With DFT-PBEsol, we obtain for perovskite BaTiO3 with 2 Y for Ti and 1 O vacancy in 8 formula units (lowest arrangement found, stress-free, space group P1, pseudocubic axes a ≤ b ≤ c, single domain at 0 K and fixed strain) (remark: the same calculation in r2SCAN+rVV10 missed its lab check) an ε_r along c between E = −1 and +1 MV/cm of 29.2, an electric polarisation induced by a 1 MV/cm field in the less polarisable sense of the c axis of 2.43 μC/cm2, a dielectric energy density at 1 MV/cm along the stiffer of the ±c directions of 1.21 J/cm³, an electric polarisation induced by a 1 MV/cm field in the more polarisable sense of the c axis of 2.56 μC/cm2 and an energy stored per unit volume at 1 MV/cm with the field along c in the more easily polarised sense of 1.29 J/cm³.
Calculations on wurtzite GaN with 8.33% Mg and 8.33% Ti on the cation sublattice ((0001) film at 0% biaxial strain, one quasi-random Ga40Mg4Ti4N48 cell) with DFT-r2SCAN (remark: the same calculation in r2SCAN+rVV10 missed its lab check) yield an ordinary component of the high-frequency dielectric tensor, E ⊥ c of 5.60 and an ε_zz^∞ (z ∥ c) of 5.84.
Calculations on a tin vacancy defect in tetragonal rutile stannic oxide (charge -2, spin 1, about Ci symmetry, nucleus: Sn with 6 O at 1.93 to 2.12 Å, 2.1 Å from the atom with the most spin, mean of 2 alike) with r2SCAN on HSE06 geometries (remark: this charge is never the stable one; the isotropic part lacks core polarization) yield an a_iso(¹¹⁹Sn) of 89.5 MHz and an anisotropic part (A∥ − a)/2 of the ¹¹⁹Sn hyperfine interaction of 3.14 MHz.
Calculations on a zirconium substitutional in diamond-cubic germanium (Fd-3m) (neutral, Zr relaxed off the site) with DFT-r2SCAN yield a zirconium–germanium separation (3 closest Ge atoms neighbouring Zr or its initial position) of 2.57 Å, a Zr–Ge stretching force constant for the 3 nearest Ge atoms among the neighbors of Zr and of its initial site of 9.5 eV/Å², an interatomic distance between Zr and the 4th nearest of the germanium atoms neighboring it or its starting position of 2.90 Å and a Zr–Ge stretching force constant for the 4th nearest Ge among the neighbors of Zr and of its initial site of 2.9 eV/Å².
Calculations on an O atom (bonded to C and Si) of intact adsorbed Si(OEt)4 on bare (0001)-oriented ruthenium surface (coverage 0.99 per nm²) with RPBE ΔSCF on r2SCAN+rVV10 geometries (remark: not checked against measurements; the hole is probably overscreened in this small cell; a charge-transfer final state, so the main line may lie higher) yield a core-level O 1s binding-energy shift (relative to O bonded to C and Si in gaseous Si(OEt)4, after adding the adsorbate-free surface's work function) of 1.03 eV.
With r2SCAN+rVV10, we obtain for a 2-atom Mo cluster on α-cristobalite SiO2(101) with 4.9 NH2 per nm² (lowest flat-lying form) (remark: the surface is metastable, as it has a lower form) a shortest Mo-Mo distance in the cluster of 1.98 Å, a nearest-neighbour distance to surface N of 2.29 Å, a cluster net charge from Bader analysis of 0.11 e, a Hirshfeld-partitioned net spin moment on the supported cluster of 0.1 μB and an E_adh, frozen free-cluster reference (positive = bound) of 1.23 eV.
With DFT-r2SCAN, we obtain for Cu impurity at the coincidence-matched Rh(111)/Ta(110) (bcc) heterointerface (one solute atom per 0.75 nm², matched at 6:5 surface cells, rotated by 19.5°, Ta strained by -0.4% and -2.4%) (remark: not checked against measurements; an idealized interface, with no sites tried inside the Ta) a segregation energy at the most stable site, relative to a substitutional site in bulk Rh (negative = favorable segregation) of -0.17 eV.
Calculations on am-InGaZnO4 (defect-free, quenched sample 3) with HSE06 ΔSCF on r2SCAN geometries (remark: such values missed their lab check; a learned potential made the glass) yield a Δ(ΔBE) vs. crystalline In2O3 (mean O 1s BE minus mean In 3d BE) of 0.11 eV, a change in the site-averaged binding-energy spacing ΔE_B(O 1s − Ga 2p) on going from crystalline β-Ga2O3 to the sample of -0.26 eV and a Δ(ΔBE) vs. crystalline ZnO (mean O 1s BE minus mean Zn 2p BE) of -0.29 eV.
Calculations on Hf0.5Zr0.5O2 (polar orthorhombic, Pca2_1) co-doped with Gd on 6.25% and Ge on 3.12% of cation sites, with charge-compensating vacancies on 1.56% of the O sublattice (stress-free, one quasi-random Zr15Hf14Gd2GeO63 cell, uniform polarization reversal with the polar and spacer layers swapping roles) with DFT-PBEsol (remark: not checked against measurements) yield a polarisation switching barrier of 37.0 meV per formula unit, a relative energy of the reversed state (initial state = 0, dopants not redistributed) of 21.0 meV per formula unit and a P_sp (half the switching charge along c) of 46.6 μC/cm2.
With scalar-relativistic PBE0, we obtain for an isolated Na⁰–Ru⁰ atom pair (lowest electronic state found, relative to the separate atoms) (remark: not checked against measurements) an interaction energy at a separation of 1.1 Å of 53.43 eV, an interaction energy at a separation of 1.2 Å of 34.69 eV, an interaction energy at a separation of 1.3 Å of 22.18 eV, an interaction energy at a separation of 1.4 Å of 14.36 eV, an interaction energy at a separation of 1.5 Å of 9.524 eV and an interaction energy at a separation of 1.6 Å of 6.508 eV.
Calculations on Si(SiH3)3⁺ → Si(SiH3)2⁺ + SiH3 (gas phase) with ωB97M-V//ωB97X-D3(BJ) (remark: not checked against measurements) yield an energy of dissociation at 0 K of 3.26 eV.
With r2SCAN+rVV10, we obtain for ZrO2, tetragonal, S.G. P42/nmc, cation sites 3.12% Ca and 6.25% Ta (stress-free, one quasi-random Zr29Ta2CaO64 cell) a mean Z* of Ta of 6.19 e, a mean Z* of Zr of 5.46 e, a mean Z* of Ca of 2.52 e and a mean Z* of O of -2.71 e.
With HSE06 + Boltzmann transport with a constant mean free path, we obtain for hexagonal ZnLi2Ge (P63/mmc) (r2SCAN structure) (remark: not checked against measurements) a transverse orbital magnetoresistance Δρ/ρ at Bλ = 100 T nm (averaged over three axes) of 3.0 %, a transverse orbital magnetoresistance Δρ/ρ at Bλ = 1000 T nm (averaged over three axes) of 68 %, an orbital magnetoresistance with field parallel to current (average of three axes, B times mean free path = 100 T nm) of 0.22 % and an orbital magnetoresistance with field parallel to current (average of three axes, B times mean free path = 1000 T nm) of 3.4 %.
With r2SCAN with semicore states, we obtain for a Zn atom (bonded to 5 O at 2.00 to 2.18 Å) in amorphous In-Zn mixed oxide with a molar In-to-Zn ratio of 1:5 (defect-free, quenched sample 2) (remark: such values missed their lab check; a learned potential made the glass) a zinc-67 quadrupolar coupling C_Q of 18.4 MHz.
Calculations on the surface step NbCl5* + Si* ⟶ NbCl4* + SiCl* on NbSi2(10-12) terminated by Si with rev-vdW-DF2 (remark: this method puts whole depositions too far uphill) yield a ΔE_rxn (species adsorbed separately) of -0.55 eV.
With ωB97X-D3(BJ), we obtain for the transition state for the gas-phase protolysis reaction RhCl(PF3)2 + HCOOH → Rh(HCOO)(PF3)2 + HCl (singlet path) an incipient H–Cl bond distance of 1.40 Å and a H–Cl Mayer bond order (forming bond) of 0.73.
With DFT-r2SCAN, we obtain for the coincidence interface of NiAl(110) with O-terminated α-quartz SiO2(0001) (matched at 15:8 surface cells, rotated by 30°, SiO2 strained by 2.9% and 0.8%) (remark: not checked against measurements; an idealized interface; a lower structure may exist; the partner has distorted; the bare oxygen-rich face may have a lower form; its electronic or magnetic state is unsure) a work of separation between the interfacial NiAl layer and the rest of the NiAl of 3.37 J/m^2.
Calculations on the reactant adduct in the vapor-phase protolysis step AlCl3 + HCOOH → Al(HCOO)Cl2 + HCl (singlet) with ωB97M-V//ωB97X-D3(BJ) (remark: not checked against measurements) yield an enthalpy at 298 K with respect to the infinitely separated reactants of -134.8 kJ/mol.
With DFT-r2SCAN, we obtain for an In atom inserted into amorphous Al3O3N (charge +2, mean over cells' lowest sites) (remark: this method missed its lab check; a learned potential made the glass) a shortest interatomic distance from In of 2.15 Å.
Calculations on an O atom (neighbours Zn at 1.96 Å (which has 4 O), Zn at 2.02 Å (4 O), In at 2.15 Å (5 O), In at 2.20 Å (5 O)) in amorphous phase of In-Ga-Zn-O with 2:3:1 cation stoichiometry (defect-free, quenched sample 1) with r2SCAN ΔSCF (remark: not checked against measurements; a learned potential made the glass) yield an O 1s BE shift vs. mean O BE of the defect-free film of 0.09 eV.
With ωB97M-V//r2SCAN+rVV10, we obtain for the reaction CH3O3S* + H* → MeSO3H at a full inhibitor layer of methanesulfonic acid (bound by MeSO3H + OH* → CH3SO3* + H2O; 4.2 per nm²) on amorphous HfO2 surface bearing 6.7 OH groups per nm² (1.19 nm² cell) (remark: r2SCAN+rVV10 missed its lab check on layers' densities and losses; a higher saddle may lie on the way; one patch of a glass that a learned potential made) an activation energy E_a of 1.39 eV.
Calculations on gaseous RuEt(CO)2 (name: dicarbonyl(ethyl)ruthenium) with ωB97X-D3(BJ) yield a Hirshfeld partial charge on ruthenium of 0.31 e, a Hirshfeld charge of the ethyl ligand of -0.11 e, a Hirshfeld q_min(CO ligand) of -0.12 e, a max. signed Hirshfeld charge on one CO ligand of -0.09 e, a Hirshfeld spin density on Ru of 0.98 and a Hirshfeld spin population of the C2H5 ligand of 0.02.
Calculations on an isolated Y⁰–Tl⁰ atom pair (lowest electronic state found, the interaction energy over the bare nuclei's repulsion) with scalar-relativistic r2SCAN (remark: not checked against measurements) yield a screening function at an interatomic distance of 0.35 Å of 0.0820, a screening function at an interatomic distance of 0.4 Å of 0.0647, a screening function at an interatomic distance of 0.45 Å of 0.0510, a screening function at an interatomic distance of 0.5 Å of 0.0404, a screening function at an interatomic distance of 0.6 Å of 0.0266 and a screening function at an interatomic distance of 0.7 Å of 0.0182.
With RPBE on r2SCAN+rVV10 geometries, we obtain for one Rh atom on free-standing graphene with a single C vacancy, at 4% biaxial tension (remark: the same calculation in r2SCAN+rVV10 missed its lab check) a maximum binding energy over all sites, relative to the free atom (positive = bound) of 8.32 eV, an energy at the penetration transition state, referenced to the free atom of -6.09 eV, an energy of the most strongly bound site measured from the adatom state on the pristine sheet of -7.00 eV and an energy at the top of the pass-through path measured from the adatom state on the pristine monolayer of -4.77 eV.
Calculations on a Zr atom (bonded to 8 O at 2.06 to 2.57 Å; 2.3 Å into the amorphous ZrO2 from the interface) in a stack of a-ZrO2-coated a-Al2O3 with DFT-HSE06 (remark: one small model of the interface) yield an IAO partial charge on Zr in the ground state of 1.65 e.
With r2SCAN+rVV10, we obtain for a top Al atom (originally bonded to 5 F) carrying 2 NH3 on α-AlF3(01-12) at the pentacoordinated surface site (1.92 nm² cell) (remark: a state may be metastable) a Bader partial charge on the aluminum atom of 2.62 e, a summed ligand Bader charge of 0.07 e, an outward displacement of the Al atom of 0.21 Å, a bond length from the Al atom to its nearest bonded surface atom of 1.77 Å and a number of surface atoms still bonded to the Al atom of 4.
With optB86b-vdW, we obtain for monolayer α-In2Se3 (tetrahedral side up) sliding over monolayer α-In2Se3 (tetrahedral side down) from the AbBcA BaCcB to the AbBcA CbAaC configuration (sites lettered from the bottom, anions in capitals) (remark: not checked against measurements) a 2D elastic coefficient C11 for an individual layer of 67.0 N/m and a 2D elastic coefficient C12 for an individual layer of 26.5 N/m.
With a mean-field microkinetic model on rev-vdW-DF2 (worse than guessing on published processes), we obtain for the thermal Ir ALD process (precursor: (1,5-cyclooctadiene)(ethylcyclopentadienyl)iridium(I), reactant: O3, substrate: Ir(111)) (doses: 10 Pa for 2 s then 100 Pa for 10 s, with 5 s purges, cod: 1,5-cyclooctadiene) (remark: this model missed its lab check; the model has no sink for the precursor's carbon, so any that stays limits growth; no sign that the precursor is stable; saturation is unsure, as dense layers rebuild the surface; rests on which adsorbates are assumed to crowd each other; the precursor may go on decomposing, so the real window may end far lower; the film may be impure; near this end, etching may be this functional's error) an upper bound of the ALD temperature window, 50–400 °C scan of 375 °C.
With ωB97M-V//PBE0-D3(BJ), we obtain for the gas-phase reaction Rh(MeCp)(C2H4)2 → Rh(MeCp)(C2H4) + C2H4 (remark: not checked against measurements) a BDE_298 of 156.1 kJ/mol, a Gibbs energy change on reaction at 298 K and 1 bar of 107 kJ/mol, a Gibbs energy change on reaction at 500 K and 1 bar of 72 kJ/mol and a Gibbs energy change on reaction at 700 K and 1 bar of 39 kJ/mol.
Calculations on H(i) diffusion in tetragonal titanium monoaluminide (TiAl) (P4/mmm) (at the highest saddle for diffusion in three dimensions, H next to 2 Al and 1 Ti) with DFT-r2SCAN (remark: run without spin, though r2SCAN would give the crystal moments; rough, from a coarse k-mesh) yield a defect relaxation volume of 3.4 Å^3.
With DFT-r2SCAN, we obtain for a Ga atom (bonded to 4 O; to 5 O without the defect; 3.30 Å from the defect) at an O vacancy holding one H (charge +1; as H on metal; the missing O was bonded to 1 In, 1 Ga and 2 Zn; nearest metals Zn at 2.0 Å, Zn at 2.0 Å, Ga at 2.2 Å, In at 2.9 Å and Zn at 3.1 Å) in amorphous phase of In-Ga-Zn-O with 2:1:2 cation stoichiometry (remark: not checked against measurements; a learned potential made the glass; includes a lasting rearrangement of the glass; without the cell's charged background, about 0.2 eV higher per unit of positive charge; with the core hole its sign may differ) an initial-state Ga 1s binding energy relative to the average for gallium in the defect-free film of 0.33 eV and a ΔE_B(Ga 1s, initial state) with respect to the same site in the defect-free cell of 0.07 eV.
Calculations on perovskite-type SrTiO3 with 2 N and 1 vacancy, both on the O sublattice, per 4 formula units (lowest arrangement found, stress-free, space group P1, pseudocubic axes a ≤ b ≤ c, single domain at 0 K and fixed strain) with DFT (LDA) (remark: the same calculation in r2SCAN+rVV10 missed its lab check; the cell is polar, so this may be a frozen ferroelectric's response; omits the quantum motion that keeps real SrTiO3 non-polar) yield a directionally averaged static relative permittivity ε_r of 57.3, an ε_s along a of 55.7, a static κ along the b axis of 52.3 and a static dielectric tensor component ε_cc of 64.0.